Relaxed structures from a DFT study of Au at the coincidence interface of Cu(111) with Ta-terminated trigonal Ta2N(0001)

They can include metastable forms and reference structures, such as a clean host or a free molecule. Learned potentials proposed many of the starting structures, and made any amorphous part.

A periodic cell (AuCu90N18Ta36), relaxed in r2SCAN with the first 31 atoms held:
145
Lattice="8.849 2.1896 0 -6.3207 6.5687 0 0 0 24.4581" pbc="T T T"
N 0.414 4.614 19.546
N 3.371 5.349 19.546
N 1.256 7.543 19.546
N -0.437 1.718 19.59
N 2.528 2.434 19.555
N 5.494 3.158 19.59
N -2.545 3.871 19.59
N -4.647 6.081 19.555
N -1.689 6.802 19.555
Ta 1.271 1.219 20.847
Ta 4.208 1.929 20.847
Ta -2.966 5.6 20.847
Ta 7.206 2.64 20.903
Ta -0.844 3.46 20.903
Ta 2.095 4.14 20.853
Ta 4.999 4.837 20.903
Ta 0.005 6.324 20.853
Ta 2.941 7.042 20.853
Cu 0.53 4.938 23.033
Cu 3.032 5.288 23.033
Cu -3.376 7.295 23.031
Cu 1.479 7.28 23.033
Cu 0.284 0.52 23.115
Cu 1.645 2.766 23.072
Cu 4.096 3.133 23.115
Cu -1.868 5.094 23.115
Cu -4.493 5.151 23.072
Cu -0.961 7.4 23.072
Cu -0.794 2.678 23.284
Cu 6.504 2.988 23.284
Cu 5.651 5.271 23.284
Cu 2.961 2.182 0.714
Cu 1.74 4.365 0.676
Cu 0.381 6.527 0.678
Cu -4.638 6.582 0.715
Cu -2.12 6.56 0.714
Cu 2.933 6.623 0.678
Cu 0.467 2.14 0.803
Cu 5.411 2.172 0.803
Cu 7.942 2.177 0.756
Cu -0.801 4.329 0.753
Cu -3.352 4.443 0.802
Cu 4.234 4.439 0.754
Cu 6.741 4.378 0.876
Cu 4.204 1.444 2.817
Cu -0.829 1.451 2.84
Cu 1.702 1.457 2.82
Cu 2.954 3.649 2.787
Cu 5.466 3.639 2.836
Cu -2.104 3.663 2.836
Cu 0.44 3.657 2.805
Cu -0.843 5.834 2.789
Cu 1.687 5.839 2.763
Cu -3.377 5.854 2.818
Cu 4.202 5.851 2.806
Cu 0.42 8.008 2.807
Cu 2.949 8.03 2.793
Cu 0.424 0.723 4.873
Cu -0.836 2.924 4.867
Cu 1.685 2.93 4.864
Cu 4.213 2.918 4.861
Cu 6.753 2.912 4.867
Cu -4.639 5.098 4.87
Cu -2.101 5.103 4.863
Cu 0.429 5.118 4.875
Cu 2.943 5.109 4.87
Cu 5.478 5.099 4.862
Cu -3.371 7.295 4.866
Cu -0.831 7.293 4.864
Cu 1.692 7.29 4.879
Cu -2.09 2.189 6.917
Cu 0.416 2.197 6.914
Cu 2.957 2.203 6.887
Cu 5.5 2.195 6.902
Cu -3.366 4.345 6.909
Cu -0.825 4.363 6.938
Cu 4.222 4.392 6.925
Cu -2.094 6.536 6.883
Cu -4.65 6.561 6.903
Cu 7.993 2.188 6.951
Cu 1.692 4.387 6.968
Cu 0.426 6.567 6.978
Cu 2.949 6.569 6.976
Cu 4.252 1.399 8.836
Cu 1.695 1.497 8.888
Cu 5.539 3.671 8.945
Cu -3.408 5.791 8.874
Cu -0.832 1.492 9.012
Cu -2.103 3.627 9.005
Cu 3.033 3.679 8.985
Cu -0.851 5.745 9.008
Cu 2.88 8.088 9.02
Cu 0.471 3.621 9.056
Cu 1.69 5.839 9.088
Cu 4.219 5.881 9.06
Cu 0.381 8.012 9.081
Cu -3.358 7.249 10.75
Cu 0.574 1.083 11.097
Au 4.546 2.665 11.091
Cu 1.999 3.005 11.098
Cu -2.452 5.009 11.079
Cu 5.45 5.057 11.147
Cu -4.867 5.37 11.109
Cu -0.908 6.855 11.15
Cu 7.041 2.943 11.187
Cu -0.884 3.049 11.166
Cu 0.52 4.96 11.194
Cu 3.045 5.235 11.203
Cu 1.562 7.287 11.193
Ta 2.918 0.726 13.264
Ta -1.244 5.119 13.348
Ta 5.923 1.471 13.379
Ta 0.794 2.935 13.363
Ta 3.722 3.69 13.399
Ta 6.722 4.386 13.391
Ta 1.671 5.839 13.395
Ta 4.625 6.539 13.356
Ta 2.509 8.726 13.351
N 2.506 2.416 14.645
N -4.634 6.088 14.637
N -1.714 6.823 14.634
N -0.433 1.691 14.653
N 5.447 3.172 14.652
N -2.534 3.912 14.658
N 0.406 4.625 14.688
N 3.355 5.373 14.699
N 1.254 7.543 14.687
Ta 1.252 1.221 15.921
Ta 4.197 1.951 15.922
Ta 7.146 2.686 15.939
Ta -0.86 3.409 15.94
Ta 2.09 4.137 15.948
Ta 5.047 4.872 15.943
Ta -2.96 5.608 15.92
Ta -0.02 6.334 15.942
Ta 2.939 7.067 15.945
Ta 5.891 1.46 18.289
Ta 8.843 2.192 18.291
Ta 0.834 2.909 18.289
Ta 3.791 3.64 18.291
Ta 6.736 4.374 18.313
Ta -1.276 5.1 18.29
Ta 1.678 5.834 18.285
Ta 4.635 6.563 18.29
Ta -3.377 7.293 18.281

A periodic cell (AuCu90N18Ta36), relaxed in r2SCAN with the first 31 atoms held:
145
Lattice="8.849 2.1896 0 -6.3207 6.5687 0 0 0 24.4581" pbc="T T T"
N 0.414 4.614 19.546
N 3.371 5.349 19.546
N 1.256 7.543 19.546
N -0.437 1.718 19.59
N 2.528 2.434 19.555
N 5.494 3.158 19.59
N -2.545 3.871 19.59
N -4.647 6.081 19.555
N -1.689 6.802 19.555
Ta 1.271 1.219 20.847
Ta 4.208 1.929 20.847
Ta -2.966 5.6 20.847
Ta 7.206 2.64 20.903
Ta -0.844 3.46 20.903
Ta 2.095 4.14 20.853
Ta 4.999 4.837 20.903
Ta 0.005 6.324 20.853
Ta 2.941 7.042 20.853
Cu 0.53 4.938 23.033
Cu 3.032 5.288 23.033
Cu -3.376 7.295 23.031
Cu 1.479 7.28 23.033
Cu 0.284 0.52 23.115
Cu 1.645 2.766 23.072
Cu 4.096 3.133 23.115
Cu -1.868 5.094 23.115
Cu -4.493 5.151 23.072
Cu -0.961 7.4 23.072
Cu -0.794 2.678 23.284
Cu 6.504 2.988 23.284
Cu 5.651 5.271 23.284
Cu 2.963 2.178 0.709
Cu 1.742 4.36 0.674
Cu 0.383 6.521 0.674
Cu -4.636 6.577 0.71
Cu -2.118 6.555 0.71
Cu 2.933 6.618 0.675
Cu 0.469 2.135 0.798
Cu 5.412 2.168 0.799
Cu 7.943 2.173 0.751
Cu -0.8 4.324 0.751
Cu -3.352 4.439 0.799
Cu 4.235 4.434 0.751
Cu 6.742 4.374 0.872
Cu -0.826 1.444 2.83
Cu 4.207 1.435 2.809
Cu 1.707 1.45 2.81
Cu 0.442 3.647 2.8
Cu 2.957 3.64 2.783
Cu 5.469 3.63 2.829
Cu -2.105 3.655 2.831
Cu -3.375 5.846 2.811
Cu -0.84 5.825 2.783
Cu 1.69 5.828 2.761
Cu 4.203 5.84 2.799
Cu 0.423 7.998 2.797
Cu 2.951 8.022 2.782
Cu 0.429 0.714 4.853
Cu -0.838 2.914 4.858
Cu 1.688 2.917 4.858
Cu 4.218 2.904 4.854
Cu 6.761 2.9 4.852
Cu -4.637 5.085 4.852
Cu -2.098 5.095 4.853
Cu 0.433 5.102 4.872
Cu 2.948 5.092 4.871
Cu 5.478 5.083 4.854
Cu -3.365 7.285 4.855
Cu -0.824 7.281 4.853
Cu 1.698 7.276 4.867
Cu 0.407 2.186 6.895
Cu 2.965 2.189 6.878
Cu 5.521 2.186 6.883
Cu 8.009 2.171 6.926
Cu -3.364 4.32 6.881
Cu -0.83 4.35 6.93
Cu 4.229 4.362 6.932
Cu 6.754 4.356 6.909
Cu -4.644 6.545 6.874
Cu -2.084 6.534 6.874
Cu 1.694 4.365 6.97
Cu 0.434 6.548 6.966
Cu 2.955 6.545 6.963
Cu 4.31 1.45 8.819
Cu 1.667 1.493 8.837
Cu -3.391 5.738 8.815
Cu -0.849 1.458 8.994
Cu -2.103 3.584 8.983
Cu 5.527 3.633 8.994
Cu 3.038 3.652 9.004
Cu -0.848 5.733 8.993
Cu 4.222 5.837 9.044
Cu 0.415 7.997 9.049
Cu 2.9 8.058 8.985
Cu 0.46 3.607 9.055
Cu 1.691 5.817 9.087
Au -3.314 7.254 10.813
Cu 0.479 1.022 11.063
Cu 4.507 2.723 11.078
Cu 1.989 3.017 11.108
Cu -2.364 4.92 11.05
Cu -4.865 5.252 11.067
Cu -0.808 6.968 11.089
Cu 6.89 2.897 11.163
Cu -0.886 2.986 11.155
Cu 0.48 4.956 11.196
Cu 5.41 4.986 11.15
Cu 3.022 5.188 11.192
Cu 1.599 7.303 11.186
Ta 2.917 0.747 13.392
Ta 5.91 1.49 13.365
Ta 0.789 2.941 13.365
Ta 3.743 3.679 13.354
Ta 6.721 4.386 13.381
Ta -1.243 5.129 13.35
Ta 1.669 5.842 13.392
Ta 4.624 6.532 13.357
Ta 2.503 8.725 13.356
N -0.439 1.694 14.657
N 2.505 2.442 14.666
N 5.449 3.177 14.659
N -2.531 3.91 14.657
N 0.404 4.627 14.686
N 3.358 5.361 14.685
N -4.647 6.079 14.659
N -1.703 6.825 14.654
N 1.245 7.548 14.684
Ta 1.244 1.223 15.933
Ta 4.199 1.956 15.932
Ta 7.146 2.687 15.943
Ta -0.861 3.412 15.942
Ta 2.093 4.137 15.946
Ta 5.045 4.874 15.942
Ta -2.962 5.604 15.931
Ta -0.022 6.336 15.943
Ta 2.94 7.068 15.944
Ta 5.891 1.46 18.292
Ta 8.843 2.191 18.294
Ta 0.833 2.91 18.291
Ta 3.791 3.641 18.293
Ta 6.735 4.373 18.312
Ta -1.276 5.1 18.293
Ta 1.678 5.835 18.282
Ta 4.633 6.562 18.291
Ta -3.377 7.293 18.28

A slab (AuCu91N18Ta36), relaxed in r2SCAN with the first 31 atoms held:
146
Lattice="8.849 2.1896 0 -6.3207 6.5687 0 0 0 35.14" pbc="T T F"
N -0.431 1.711 12.709
N 2.533 2.427 12.674
N 5.499 3.151 12.709
N -2.539 3.864 12.709
N 0.419 4.607 12.664
N 3.376 5.342 12.664
N -4.642 6.074 12.674
N -1.684 6.795 12.674
N 1.262 7.536 12.664
Ta 1.276 1.212 13.966
Ta 4.213 1.922 13.966
Ta 7.211 2.633 14.022
Ta -0.839 3.453 14.022
Ta 2.1 4.133 13.972
Ta 5.005 4.83 14.022
Ta -2.961 5.592 13.966
Ta 0.01 6.317 13.972
Ta 2.946 7.035 13.972
Cu 0.289 0.513 16.234
Cu 1.651 2.758 16.191
Cu 4.101 3.126 16.234
Cu 0.535 4.931 16.152
Cu -4.488 5.143 16.191
Cu -1.862 5.087 16.234
Cu 3.038 5.28 16.152
Cu -3.371 7.288 16.15
Cu 1.484 7.273 16.152
Cu -0.956 7.393 16.191
Cu -0.789 2.671 16.403
Cu 6.509 2.981 16.403
Cu 5.657 5.264 16.403
Au -4.633 6.075 4.445
Ta 2.98 0.751 6.458
Ta 8.807 2.195 6.457
Ta 0.839 2.918 6.498
Ta 3.798 3.641 6.51
Ta 6.738 4.368 6.506
Ta -1.258 5.097 6.497
Ta 1.68 5.825 6.503
Ta 4.647 6.518 6.457
Ta -0.422 8.026 6.511
N -4.635 6.073 7.732
N -0.424 1.69 7.783
N 2.53 2.42 7.782
N 5.48 3.156 7.796
N -2.531 3.881 7.783
N 0.42 4.611 7.78
N 3.378 5.344 7.783
N -1.689 6.805 7.782
N 1.265 7.539 7.783
Ta 1.266 1.202 9.034
Ta -0.841 3.397 9.05
Ta 2.107 4.127 9.049
Ta -2.955 5.588 9.032
Ta 0 6.314 9.049
Ta 2.953 7.051 9.035
Ta 4.215 1.938 9.055
Ta 7.162 2.667 9.059
Ta 5.057 4.857 9.059
Ta 0.839 2.903 11.398
Ta 3.797 3.634 11.403
Ta 6.743 4.368 11.422
Ta -1.271 5.097 11.399
Ta 1.687 5.829 11.389
Ta 4.641 6.556 11.399
Ta -3.371 7.287 11.392
Ta -0.421 8.022 11.401
Ta 2.531 8.753 11.399
Cu 2.962 2.177 18.298
Cu 7.944 2.174 18.34
Cu -0.8 4.324 18.34
Cu 1.742 4.359 18.256
Cu 4.237 4.434 18.339
Cu 0.382 6.524 18.256
Cu -4.633 6.577 18.297
Cu -2.118 6.557 18.297
Cu 2.937 6.618 18.256
Cu 0.467 2.133 18.391
Cu 5.412 2.172 18.39
Cu -3.346 4.438 18.389
Cu 6.743 4.374 18.468
Cu 1.686 5.834 20.333
Cu -0.83 1.447 20.441
Cu 1.704 1.449 20.414
Cu 4.2 1.443 20.413
Cu 0.44 3.645 20.393
Cu 2.954 3.642 20.373
Cu 5.464 3.64 20.441
Cu -2.104 3.661 20.44
Cu -0.846 5.832 20.374
Cu -3.374 5.853 20.413
Cu 4.205 5.85 20.392
Cu 0.414 8.009 20.393
Cu 2.95 8.029 20.374
Cu 0.422 5.108 22.441
Cu 2.943 5.102 22.44
Cu 1.687 7.287 22.44
Cu 0.427 0.717 22.474
Cu -0.84 2.916 22.478
Cu 1.686 2.913 22.462
Cu 4.204 2.91 22.475
Cu 6.741 2.906 22.478
Cu -4.638 5.103 22.461
Cu -2.107 5.112 22.474
Cu 5.473 5.104 22.477
Cu -3.373 7.292 22.486
Cu -0.845 7.291 22.463
Cu 0.419 2.185 24.533
Cu 2.943 2.188 24.539
Cu 5.472 2.188 24.534
Cu 8.004 2.182 24.528
Cu -3.373 4.378 24.533
Cu -0.843 4.38 24.526
Cu 1.681 4.378 24.517
Cu 4.205 4.378 24.527
Cu 6.739 4.376 24.535
Cu -4.637 6.563 24.539
Cu -2.108 6.569 24.538
Cu 0.42 6.567 24.517
Cu 2.946 6.565 24.517
Cu -0.849 1.45 26.587
Cu 1.679 1.451 26.594
Cu 4.207 1.454 26.594
Cu -2.11 3.644 26.587
Cu 0.416 3.643 26.584
Cu 2.94 3.643 26.587
Cu 5.469 3.644 26.588
Cu -3.375 5.831 26.594
Cu -0.846 5.833 26.587
Cu 1.68 5.832 26.58
Cu 4.207 5.833 26.585
Cu 0.416 8.021 26.585
Cu 2.944 8.019 26.588
Cu 0.415 0.721 28.632
Cu -0.848 2.911 28.629
Cu 1.679 2.911 28.631
Cu 4.207 2.913 28.632
Cu 6.735 2.912 28.629
Cu -4.641 5.1 28.632
Cu -2.111 5.102 28.631
Cu 0.417 5.101 28.628
Cu 2.943 5.102 28.628
Cu 5.472 5.103 28.629
Cu -3.377 7.291 28.636
Cu -0.847 7.291 28.631
Cu 1.68 7.29 28.628

A slab (AuCu91N18Ta36), relaxed in r2SCAN with the first 31 atoms held:
146
Lattice="8.849 2.1896 0 -6.3207 6.5687 0 0 0 35.14" pbc="T T F"
N -0.431 1.711 12.709
N 2.533 2.427 12.674
N 5.499 3.151 12.709
N -2.539 3.864 12.709
N 0.419 4.607 12.664
N 3.376 5.342 12.664
N -4.642 6.074 12.674
N -1.684 6.795 12.674
N 1.262 7.536 12.664
Ta 1.276 1.212 13.966
Ta 4.213 1.922 13.966
Ta 7.211 2.633 14.022
Ta -0.839 3.453 14.022
Ta 2.1 4.133 13.972
Ta 5.005 4.83 14.022
Ta -2.961 5.592 13.966
Ta 0.01 6.317 13.972
Ta 2.946 7.035 13.972
Cu 0.289 0.513 16.234
Cu 1.651 2.758 16.191
Cu 4.101 3.126 16.234
Cu 0.535 4.931 16.152
Cu -4.488 5.143 16.191
Cu -1.862 5.087 16.234
Cu 3.038 5.28 16.152
Cu -3.371 7.288 16.15
Cu 1.484 7.273 16.152
Cu -0.956 7.393 16.191
Cu -0.789 2.671 16.403
Cu 6.509 2.981 16.403
Cu 5.657 5.264 16.403
Au 7.164 2.664 4.476
Ta -2.125 2.251 6.468
Ta 0.848 2.918 6.503
Ta 3.784 3.644 6.503
Ta -1.26 5.097 6.502
Ta 1.688 5.82 6.507
Ta -6.252 6.541 6.472
Ta 4.632 6.556 6.503
Ta -3.373 7.294 6.502
Ta -0.474 7.97 6.472
N -0.428 1.69 7.75
N 5.484 3.154 7.75
N 1.262 7.54 7.749
N 2.528 2.426 7.786
N -2.532 3.897 7.8
N 0.422 4.609 7.787
N 3.372 5.34 7.787
N -4.619 6.068 7.799
N -1.699 6.79 7.799
Ta 1.259 1.21 9.043
Ta 4.218 1.941 9.044
Ta 7.163 2.667 9.014
Ta -0.841 3.39 9.047
Ta 5.058 4.851 9.048
Ta 0.004 6.318 9.046
Ta 2.944 7.048 9.046
Ta 2.108 4.127 9.054
Ta -2.95 5.586 9.059
Ta 0.839 2.905 11.399
Ta 3.796 3.634 11.401
Ta 6.743 4.365 11.415
Ta -1.267 5.095 11.404
Ta 1.686 5.827 11.391
Ta 4.638 6.553 11.403
Ta -3.371 7.29 11.395
Ta -0.42 8.024 11.394
Ta 2.529 8.753 11.395
Cu 2.962 2.17 18.296
Cu 7.943 2.167 18.339
Cu -0.8 4.317 18.339
Cu 1.742 4.351 18.255
Cu 4.238 4.428 18.339
Cu 0.381 6.517 18.255
Cu -4.634 6.569 18.297
Cu -2.118 6.551 18.297
Cu 2.936 6.612 18.256
Cu 0.467 2.125 18.389
Cu 5.412 2.166 18.389
Cu -3.347 4.431 18.39
Cu 6.744 4.367 18.467
Cu 1.686 5.822 20.331
Cu -0.83 1.435 20.439
Cu 1.704 1.437 20.412
Cu 4.2 1.431 20.411
Cu -2.104 3.649 20.44
Cu 0.439 3.633 20.391
Cu 2.954 3.631 20.372
Cu 5.464 3.628 20.439
Cu -3.374 5.842 20.413
Cu -0.846 5.821 20.372
Cu 4.205 5.838 20.391
Cu 0.413 7.997 20.391
Cu 2.95 8.017 20.373
Cu 0.422 5.092 22.438
Cu 2.942 5.085 22.438
Cu 1.687 7.27 22.437
Cu 0.426 0.7 22.471
Cu -0.84 2.899 22.475
Cu 1.685 2.897 22.46
Cu 4.204 2.894 22.472
Cu 6.741 2.89 22.475
Cu -4.638 5.087 22.459
Cu -2.107 5.096 22.473
Cu 5.472 5.088 22.475
Cu -3.373 7.276 22.484
Cu -0.845 7.275 22.46
Cu 0.418 2.165 24.53
Cu 2.942 2.169 24.536
Cu 5.472 2.167 24.531
Cu 8.004 2.161 24.524
Cu -3.374 4.358 24.53
Cu -0.843 4.36 24.523
Cu 1.68 4.358 24.514
Cu 4.205 4.358 24.524
Cu 6.738 4.356 24.532
Cu -4.638 6.543 24.536
Cu -2.109 6.549 24.535
Cu 0.419 6.547 24.514
Cu 2.945 6.544 24.514
Cu -0.849 1.427 26.583
Cu 1.678 1.428 26.59
Cu 4.207 1.431 26.59
Cu -2.111 3.621 26.583
Cu 0.415 3.62 26.58
Cu 2.94 3.621 26.583
Cu 5.468 3.622 26.584
Cu -3.376 5.809 26.59
Cu -0.846 5.81 26.583
Cu 1.679 5.809 26.576
Cu 4.206 5.81 26.582
Cu 0.415 7.998 26.581
Cu 2.944 7.996 26.584
Cu 0.414 0.696 28.627
Cu -0.849 2.886 28.624
Cu 1.678 2.886 28.626
Cu 4.207 2.888 28.627
Cu 6.735 2.887 28.623
Cu -4.641 5.075 28.627
Cu -2.111 5.077 28.627
Cu 0.416 5.076 28.622
Cu 2.943 5.077 28.623
Cu 5.472 5.077 28.624
Cu -3.377 7.266 28.631
Cu -0.848 7.266 28.625
Cu 1.679 7.265 28.623

A slab (AuCu90N18Ta36), relaxed in r2SCAN with the first 31 atoms held:
145
Lattice="8.849 2.1896 0 -6.3207 6.5687 0 0 0 35.14" pbc="T T F"
N -0.431 1.711 12.709
N 2.533 2.427 12.674
N 5.499 3.151 12.709
N -2.539 3.864 12.709
N 0.419 4.607 12.664
N 3.376 5.342 12.664
N -4.642 6.074 12.674
N -1.684 6.795 12.674
N 1.262 7.536 12.664
Ta 1.276 1.212 13.966
Ta 4.213 1.922 13.966
Ta 7.211 2.633 14.022
Ta -0.839 3.453 14.022
Ta 2.1 4.133 13.972
Ta 5.005 4.83 14.022
Ta -2.961 5.592 13.966
Ta 0.01 6.317 13.972
Ta 2.946 7.035 13.972
Cu 0.289 0.513 16.234
Cu 1.651 2.758 16.191
Cu 4.101 3.126 16.234
Cu 0.535 4.931 16.152
Cu -4.488 5.143 16.191
Cu -1.862 5.087 16.234
Cu 3.038 5.28 16.152
Cu -3.371 7.288 16.15
Cu 1.484 7.273 16.152
Cu -0.956 7.393 16.191
Cu -0.789 2.671 16.403
Cu 6.509 2.981 16.403
Cu 5.657 5.264 16.403
Ta 0.84 2.911 6.503
Ta 3.793 3.641 6.502
Ta 6.741 4.371 6.499
Ta -1.265 5.099 6.502
Ta 1.685 5.831 6.508
Ta 4.635 6.559 6.503
Ta -3.372 7.29 6.502
Ta -0.421 8.021 6.503
Ta 2.526 8.751 6.502
N -0.424 1.693 7.779
N 2.528 2.423 7.778
N 5.479 3.155 7.779
N -2.528 3.88 7.779
N 0.419 4.61 7.78
N 3.374 5.342 7.78
N -4.636 6.073 7.779
N -1.686 6.802 7.778
N 1.263 7.535 7.78
Ta 1.264 1.207 9.039
Ta 4.214 1.936 9.039
Ta 7.162 2.666 9.043
Ta -0.843 3.395 9.043
Ta 2.108 4.126 9.042
Ta 5.057 4.856 9.043
Ta -2.95 5.585 9.039
Ta -0.001 6.314 9.041
Ta 2.949 7.046 9.041
Ta 0.839 2.905 11.396
Ta 3.797 3.634 11.398
Ta 6.742 4.368 11.417
Ta -1.27 5.096 11.397
Ta 1.686 5.828 11.387
Ta 4.64 6.555 11.396
Ta -3.371 7.287 11.389
Ta -0.422 8.023 11.396
Ta 2.53 8.753 11.397
Cu 2.962 2.171 18.296
Cu 7.943 2.167 18.339
Cu -0.8 4.318 18.339
Cu 1.741 4.351 18.255
Cu 4.237 4.428 18.339
Cu 0.381 6.518 18.255
Cu -4.633 6.57 18.297
Cu -2.118 6.551 18.297
Cu 2.936 6.612 18.256
Cu 0.467 2.125 18.389
Cu 5.411 2.166 18.389
Cu -3.347 4.432 18.39
Cu 6.743 4.368 18.468
Cu 1.685 5.822 20.33
Cu -0.83 1.435 20.439
Cu 1.703 1.438 20.413
Cu 4.199 1.432 20.412
Cu 0.439 3.633 20.392
Cu 2.953 3.631 20.371
Cu 5.463 3.629 20.439
Cu -2.104 3.65 20.44
Cu -3.375 5.842 20.414
Cu -0.847 5.821 20.372
Cu 4.204 5.84 20.391
Cu 0.412 7.997 20.391
Cu 2.949 8.017 20.372
Cu 0.421 5.093 22.436
Cu 2.942 5.087 22.436
Cu 1.686 7.271 22.435
Cu 0.426 0.701 22.473
Cu -0.84 2.9 22.474
Cu 1.686 2.898 22.461
Cu 4.202 2.895 22.474
Cu 6.74 2.891 22.474
Cu -4.639 5.089 22.46
Cu -2.108 5.098 22.474
Cu 5.472 5.09 22.475
Cu -3.374 7.277 22.487
Cu -0.847 7.275 22.461
Cu 0.418 2.166 24.529
Cu 2.942 2.169 24.542
Cu 5.471 2.169 24.53
Cu 8.002 2.161 24.522
Cu -3.375 4.36 24.529
Cu -0.843 4.362 24.521
Cu 1.68 4.36 24.512
Cu 4.203 4.361 24.522
Cu 6.737 4.358 24.53
Cu -4.638 6.545 24.542
Cu 0.418 6.547 24.512
Cu 2.944 6.546 24.512
Cu -2.11 6.551 24.542
Cu -0.85 1.426 26.578
Cu 1.667 1.435 26.591
Cu 4.216 1.44 26.591
Cu -2.109 3.623 26.578
Cu 0.415 3.623 26.579
Cu 2.938 3.624 26.584
Cu 5.466 3.625 26.578
Cu -3.376 5.799 26.591
Cu -0.845 5.813 26.584
Cu 1.678 5.811 26.572
Cu 4.204 5.811 26.58
Cu 0.416 7.999 26.579
Cu 2.943 7.996 26.584
Cu 0.361 0.696 28.646
Cu -0.853 2.885 28.62
Cu 1.65 2.933 28.646
Cu 4.23 2.937 28.646
Cu 6.732 2.894 28.62
Cu -4.666 5.032 28.647
Cu -2.083 5.035 28.645
Cu 0.419 5.083 28.621
Cu 2.937 5.08 28.623
Cu 5.476 5.079 28.62
Cu -0.796 7.271 28.645
Cu 1.68 7.263 28.622
Au -3.378 7.267 28.855

A slab (AuCu90N18Ta36), relaxed in r2SCAN with the first 31 atoms held:
145
Lattice="8.849 2.1896 0 -6.3207 6.5687 0 0 0 35.14" pbc="T T F"
N -0.431 1.711 12.709
N 2.533 2.427 12.674
N 5.499 3.151 12.709
N -2.539 3.864 12.709
N 0.419 4.607 12.664
N 3.376 5.342 12.664
N -4.642 6.074 12.674
N -1.684 6.795 12.674
N 1.262 7.536 12.664
Ta 1.276 1.212 13.966
Ta 4.213 1.922 13.966
Ta 7.211 2.633 14.022
Ta -0.839 3.453 14.022
Ta 2.1 4.133 13.972
Ta 5.005 4.83 14.022
Ta -2.961 5.592 13.966
Ta 0.01 6.317 13.972
Ta 2.946 7.035 13.972
Cu 0.289 0.513 16.234
Cu 1.651 2.758 16.191
Cu 4.101 3.126 16.234
Cu 0.535 4.931 16.152
Cu -4.488 5.143 16.191
Cu -1.862 5.087 16.234
Cu 3.038 5.28 16.152
Cu -3.371 7.288 16.15
Cu 1.484 7.273 16.152
Cu -0.956 7.393 16.191
Cu -0.789 2.671 16.403
Cu 6.509 2.981 16.403
Cu 5.657 5.264 16.403
Ta 0.84 2.911 6.503
Ta 3.793 3.641 6.502
Ta 6.741 4.371 6.499
Ta -1.265 5.099 6.502
Ta 1.685 5.83 6.508
Ta 4.635 6.559 6.503
Ta -3.372 7.29 6.502
Ta -0.421 8.021 6.502
Ta 2.526 8.751 6.502
N -0.424 1.693 7.779
N 2.528 2.422 7.778
N 5.479 3.155 7.779
N -2.528 3.88 7.779
N 0.419 4.61 7.78
N 3.374 5.342 7.78
N -4.636 6.072 7.778
N -1.686 6.802 7.778
N 1.263 7.535 7.78
Ta 1.264 1.207 9.039
Ta 4.214 1.936 9.039
Ta 7.163 2.666 9.043
Ta -0.843 3.395 9.043
Ta 2.108 4.126 9.042
Ta 5.057 4.856 9.043
Ta -2.95 5.585 9.039
Ta -0.001 6.314 9.041
Ta 2.949 7.046 9.041
Ta 0.839 2.905 11.396
Ta 3.797 3.634 11.398
Ta 6.742 4.368 11.417
Ta -1.27 5.096 11.397
Ta 1.686 5.828 11.387
Ta 4.641 6.555 11.396
Ta -3.371 7.287 11.389
Ta -0.422 8.022 11.396
Ta 2.53 8.753 11.397
Cu 2.961 2.171 18.295
Cu 7.943 2.169 18.34
Cu -0.801 4.319 18.34
Cu 1.741 4.353 18.254
Cu 4.238 4.428 18.34
Cu 0.381 6.52 18.254
Cu -4.633 6.571 18.296
Cu -2.119 6.553 18.296
Cu 2.937 6.613 18.255
Cu 0.466 2.126 18.389
Cu 5.411 2.168 18.389
Cu -3.345 4.432 18.39
Cu 6.743 4.369 18.471
Cu 1.685 5.825 20.327
Cu -0.831 1.437 20.446
Cu 1.701 1.437 20.411
Cu 4.197 1.437 20.41
Cu 0.437 3.635 20.39
Cu 2.951 3.632 20.369
Cu 5.463 3.632 20.445
Cu -2.104 3.652 20.445
Cu -3.372 5.845 20.411
Cu -0.847 5.825 20.37
Cu 4.207 5.84 20.39
Cu 0.413 8.002 20.39
Cu 2.951 8.019 20.37
Cu 0.418 5.095 22.431
Cu 2.944 5.088 22.43
Cu 1.686 7.277 22.43
Cu 0.424 0.699 22.477
Cu -0.841 2.902 22.486
Cu 1.681 2.892 22.454
Cu 4.199 2.902 22.477
Cu 6.739 2.896 22.486
Cu -4.629 5.093 22.454
Cu -2.103 5.101 22.478
Cu 5.473 5.093 22.486
Cu -3.374 7.281 22.483
Cu -0.852 7.287 22.454
Cu 0.413 2.159 24.541
Cu 2.942 2.169 24.539
Cu 5.463 2.183 24.542
Cu 7.999 2.168 24.537
Cu 1.679 4.331 24.476
Cu -3.363 4.366 24.541
Cu -0.844 4.363 24.536
Cu 4.206 4.367 24.537
Cu -4.635 6.552 24.54
Cu -2.115 6.557 24.539
Cu 0.39 6.569 24.478
Cu 2.973 6.566 24.479
Cu 6.737 4.362 24.551
Cu -0.856 1.434 26.611
Cu 1.682 1.436 26.608
Cu 4.205 1.432 26.608
Cu -2.11 3.622 26.612
Cu 0.385 3.575 26.61
Cu 2.972 3.577 26.61
Cu 5.471 3.632 26.612
Cu -3.381 5.818 26.609
Cu -0.908 5.813 26.611
Au 1.677 5.815 26.616
Cu 4.264 5.817 26.612
Cu 0.384 8.055 26.611
Cu 2.969 8.055 26.612
Cu 0.417 0.718 28.668
Cu -0.856 2.891 28.672
Cu 1.682 2.894 28.664
Cu 4.217 2.885 28.667
Cu 6.734 2.901 28.671
Cu -4.644 5.087 28.666
Cu -2.127 5.08 28.668
Cu 0.375 5.061 28.736
Cu 2.982 5.061 28.736
Cu 5.476 5.082 28.673
Cu -3.378 7.273 28.651
Cu -0.851 7.27 28.664
Cu 1.679 7.319 28.736
